Computed values

With hybrid DFT (HSE06), we obtain for Ag1 W6 [R-3] a calculated energy band gap of 0.00 eV.
With GW (G0W0 from PBEsol), we obtain for a sheet of Cl1 Li1 O2 [P42/ncm] (3 layers) (remark: doubtful) a calculated energy band gap of 6.32 eV.
Calculations on Ca1 O6 Sr5(010) surface [C2/m] (10.8 Å film) with HSE12 yield a calculated energy band gap of 3.15 eV.
Calculations on a (010) film of Ag2 Ba4 N1 (about 12 Å thick (on the ordered crystal's own axes), with Sr for the outermost Ba) with hybrid DFT (HSE06) yield a calculated energy band gap of 0.00 eV.
With hybrid DFT (HSE06), we obtain for Hf1 Sc1 Zn2 [Fm-3m] a calculated energy band gap of 0.00 eV.
With DFT (r2SCAN), we obtain for the (001) surface of Zr3CoGe2 [Pnma] (15.6 Å film) a calculated energy band gap of 0.00 eV.
With DFT (r2SCAN), we obtain for a (110) film of WRu3Al2 (about 8 Å thick ({110} on the underlying cubic axes), with Cu for the outermost Al) a calculated energy band gap of 0.00 eV.
With hybrid DFT (HSE06), we obtain for Cu5P2 [Ibam] a calculated energy band gap of 0.00 eV.
With hybrid DFT (HSE06), we obtain for Li1 O2 Sb1 [P21/m] a calculated energy band gap of 4.19 eV.
Calculations on Al2 As1 In1 P2(10-10) surface [P63mc] (3.5 Å film) with HISS yield a calculated energy band gap of 2.91 eV.
Calculations on Cu1 Se1 Te1 Ti6 [P-6] with hybrid DFT (HSE06) yield a calculated energy band gap of 0.00 eV.
Calculations on Al1 V8 [I4/mmm] with DFT (r2SCAN) yield a calculated energy band gap of 0.00 eV.
Calculations on Ba3 La1 Mg4(110) surface [P4/mmm] (14.6 Å film) with HSEsol yield a calculated energy band gap of 0.00 eV.
With HISS, we obtain for Sc7 Y3(110) surface [C2/m] (9.0 Å film) a calculated energy band gap of 0.00 eV.
With BEEF-vdW, we obtain for Ba1 Pb4 Se5 [Immm] a calculated energy band gap of 1.14 eV.
Calculations on Br4 Cs1 Cu2 Li1 [I222] with hybrid DFT (HSE06) yield a calculated energy band gap of 3.75 eV.
With HSEsol, we obtain for RuPt5Ag4Cu4 [P1] a calculated energy band gap of 0.00 eV.
With SOGGA, we obtain for YbPtSb [F-43m] (remark: 4f levels left out) a calculated energy band gap of 0.00 eV.
With hybrid DFT (HSE06), we obtain for Ca1 Cl6 Cs1 Mn1(100) surface [C2] (13.8 Å film) a calculated energy band gap of 2.02 eV.
Calculations on B19 MoRh(001) surface (9.6 Å film) with hybrid DFT (HSE06) yield a calculated energy band gap of 0.00 eV. As measured, bulk MoRh (phase not stated) has a band gap of 0 eV (a metal, no gap).
Calculations on Au8 Mg2 Pd1 [C2/m] with DFT (PBEsol) yield a calculated energy band gap of 0.00 eV.
With hybrid DFT (HSE06), we obtain for Ni5 Pt2 [C2/m] a calculated energy band gap of 0.00 eV.
With hybrid DFT (HSE06), we obtain for Ag2AlF5 [I4mm] a calculated energy band gap of 3.24 eV.
With hybrid DFT (HSE06), we obtain for Cl2 Cr1 I1 [Cmcm] (remark: not the ground state) a calculated energy band gap of 1.82 eV.
With hybrid DFT (HSE06), we obtain for C1 N2 Nd2 O2 [P-3m1] a calculated energy band gap of 4.56 eV.
With GAM, we obtain for As1 Pd1 Ru1(110) surface [F-43m] (6.1 Å film) a calculated energy band gap of 0.00 eV.
Calculations on Sr4TeSeH4 [P2/m] with hybrid DFT (HSE06) yield a calculated energy band gap of 2.70 eV.
With hybrid DFT (HSE06), we obtain for As1 Ba2 Hg1 Sb1(010) surface [P21/m] (4.7 Å film) a calculated energy band gap of 1.73 eV.
Calculations on Ge2 Rh2 Tb1 [I4/mmm] with hybrid DFT (HSE06) yield a calculated energy band gap of 0.00 eV.
With hybrid DFT (HSE06), we obtain for Au1 In1 Pd2 Sc4(11-20) surface [R-3m] (7.1 Å film) a calculated energy band gap of 0.00 eV.
With DFT (LDA), we obtain for Ni1 Si3 Sr1 [I4mm] a calculated energy band gap of 0.00 eV.
With HSE03+SOC, we obtain for Ge2 Ta1 Ti2 [P4/mbm] a calculated energy band gap of 0.00 eV.